Computed values

formula	case	method	mixing energy relative to isostructural In3Ga3Se4Te2 and In3Al3Se4Te2 sheets [meV/atom]
In3Al2GaSe4Te2	sheet	PET-OMat-S (machine-learned potential)	2.794